Computed values

## 2-fold Ru(101̄1) GB supercell with C_i at site 3 and C_Ru at the large-volume site
r²SCAN (our DFT code, on a learned potential's structure, mesh ang: 32) results
segregation energy per point defect: 0.15 eV
grain-boundary energy γGB: 0.78 J m-2

## As migration along Si²⁺-O-Si⁴⁺ at the Si(001)/SiO₂ interface (model A, across site 21, Si-O-Si angle 148°)
HSE06 (VASP, on relaxed structures, mesh: 1, relaxer: hse06) results
migration barrier Em: 0.95 eV

## B impurity with 2 titanium and 4 silicon neighbours in a cavity of the amorphous Ti₀.₅₀Si₀.₅₀ overlayer contacting the Si substrate (site 1 of wide sample 8)
r²SCAN (VASP, relaxed) results
segregation energy with respect to a bulk site: -0.46 eV
electron SBH shift: 0.014 eV
volume expansion caused by the dopant: 4.91 Å^3

## Ga_Si at the a-Ti₀.₅₀Si₀.₅₀/Si contact (sample 3, plane 1, site 4, neighbours: 4 Ti, 4 Si)
HSE06 + spin-orbit coupling results
segregation energy with respect to a bulk site: -1.41 eV
electron SBH shift: 0.035 eV